With r2SCAN ΔSCF on r2SCAN+rVV10 geometries, we obtain for a Si atom (in Cl4Si2; bonded to Cl and Si, and to 2 O of the surface) of the adsorbed product of the step O-H* + O-Si(SiCl3)Cl2* → (O)2Si(SiCl3)Cl* + HCl (earlier: Si2Cl6 binds at O-H and loses Cl as HCl; SiCl3 = trichlorosilyl) on amorphous SiO2 with 4.1 OH groups/nm² (coverage 0.69 per nm²) (remark: its lab check passed, but had no case like this; one small patch, and a learned potential made the glass; the surface is metastable, as it has a lower form; the product may have lower forms) a Si 2p3/2 core ionization energy (relative to the vacuum level of the surface with no adsorbate, calibrated using one experimental peak) of 108.55 eV, a ΔE_B(Si 2p3/2) relative to the substrate line of -0.31 eV, a Si 2p3/2 BE shift from the substrate line (initial-state part only) of 0.17 eV and a screening component of the substrate-referenced silicon 2p3/2 binding-energy shift of -0.48 eV.
With PBEsol ΔSCF on r2SCAN+rVV10 geometries, we obtain for a surface Si atom (bonded to Cl and 2 Si, and to N of the adsorbate; 1.5 Å below the adsorbate-free surface's top heavy atom) beside reacted NF3 (split into N (on Si) and 3 × F (on Si)) on Cl-covered Si(100)-p(2×1) with all dimers doubly occupied (one Cl per dimer Si) (coverage 0.85 per nm²) (remark: other products may be lower) a Si 2p3/2 core ionization energy (relative to the vacuum level of the surface with no adsorbate, calibrated using one experimental peak) of 105.74 eV and a ΔE_B(Si 2p3/2) relative to the substrate line of 0.73 eV.